hydroxylated (101) face of α-cristobalite SiO2 with 4.9 OH nm⁻² present as single silanols, band of the Si-O stretch of OH bonded to Si and Zn (one mode per cell) at the reacting site before the step Zn-O-H* + Hf(NMe2)4 → Zn-O-Hf(NMe2)3* + HNMe2 (earlier: ZnMe2 binds at O-H and loses Me as CH4, then H2O replaces the grafted group's Me with OH, releasing CH4), 1.6 nm² cell by GGA-PBEsol (remark: such values missed their lab check in r2SCAN+rVV10) → band position (harmonic approximation) 841 cm^-1